DFT results

Formula  System  Method  Remark  Gibbs free energy of reaction at 25 °C [kJ mol⁻¹]
aqueous-phase reaction between NH2OH and Si2H6 forming SiH2(ONH2)(SiH3) and H2  non-ionized species at 1 mol·L⁻¹ in pure water, solvent not modeled explicitly  PBE0-D3(BJ)/SMD//B3LYP-D4  checked against only a few measurements  -31.2